An In atom (bonded to 6 O; 3.59 Å from the defect) at interstitial H (charge -1; as H on metal; nearest metals Zn at 1.6 Å, In at 1.8 Å, Ga at 2.5 Å, Zn at 3.0 Å and In at 3.2 Å) in amorphous InGaZnO4 (cooled at 270 K/ps) was studied in LAK on r²SCAN geometries (remark: such values missed their lab check, which had only other elements; a learned potential made the glass; usually not the lowest form at this charge), where its C_Q(¹¹⁵In) equals -250 MHz.